formula; system; functional; remark; result
amorphous SiO2 with 1.4 free OH per nm²; "etch step (*O)SiF3 + HF(g) + H2O(g) → *OH + H2O(g) + SiF4(g) (HF breaking the last Si-O back bond, with H2O as the proton's relay; once the site has reacted with 2 HF), at the Si that starts bonded to F at 1.56, F at 1.57, F at 1.58 and O at 1.59 Å, whose 1.59 Å bond breaks, 1.45 nm² cell"; r2SCAN+rVV10; "this method missed its lab check on barriers; a higher saddle may lie on the way; a lower adsorbed state, with the proton already passed, may exist; one patch of a glass that a learned potential made; one site of one small amorphous model; the saddle covers only a later part of the step; the surface is metastable, as it has a lower form"; "activation energy from the adsorbed state 1.00 eV; overall E_a (max. rise from any state to a later one, incl. desorption) 1.74 eV"
bare Si(100), with buckled dimers (p(2×2)); reaction N2H4 → NHNH2* + H* (dissociative adsorption), slab area 1.18 nm² per cell; r2SCAN+rVV10; this method missed its lab check on barriers; "activation energy from the adsorbed state 0.82 eV; transition-state energy relative to the separated reactants -1.06 eV; E_a,rev 1.17 eV"